DFT results

| crystal | system | functional | remark | Fermi-referenced Co 2p3/2 XPS binding energy calibrated to a single measured peak [eV] |
|---|---|---|---|---|
| Si-terminated bare CoSi2(111) surface (outermost trilayer Si-Co-Si) | surface Co atom (bonded to 7 Si, and to Si of the adsorbate; 0.5 Å below the adsorbate-free surface's top heavy atom; one of 2 alike) beside reacted trisilylamine (split into H7NSi3 (on Co and Si), H (on Co) and H (on Co and Si)), coverage 0.91 per nm² | RPBE ΔSCF on r²SCAN+rVV10 geometries | its lab check passed, but had no case like this; its calibration, in a metal, may not carry over; other products may be lower | 778.90 |
| adsorbate-free Co(0001) | surface Co atom (bonded to 9 Co, and to S of the adsorbate; level with the adsorbate-free surface's top heavy atom) beside reacted MeSO3H (split into CH3O2S (on Co) and OH (on Co)), coverage 1.19 per nm² | RPBE ΔSCF on r²SCAN+rVV10 geometries | its lab check passed, but had no case like this; its calibration, in a metal, may not carry over; other products may be lower; about the mean of a spin-split line | 778.23 |